Within SevenNet-0 (machine-learned potential), ZrHf2TaN4 in P2/m, #10 is found to have a bulk modulus of 295 GPa.
CdGa4Bi4Te in R3m was studied in MACE-MPA-0 (machine-learned potential), where its bulk modulus equals 40 GPa.
Within HSE06, Zr2CuHg in P4/mmm, #123 is found to have a bulk modulus of 110 GPa.
Within HSEsol, Nb2Ti3Mn in R-3m, #166 is found to have a bulk modulus of 174 GPa.
KRbTe in F-43m, #216 was studied in WC, where its bulk modulus equals 14 GPa.
Within PBEsol, Ag2Ni3Sn2 in R-3m, #166 is found to have a bulk modulus of 131 GPa.
Within rev-vdW-DF2, LiNbOsPb in F-43m, #216 is found to have a bulk modulus of 152 GPa.
Hf2TiNbN in P4/mmm was studied in r2SCAN, where its bulk modulus equals 173 GPa.